{"compound": "LiTl3Pu2S6", "space_group": "C2/m, no. 12", "method": "r2SCAN+rVV10", "ΔEf [eV/atom]": -1.27}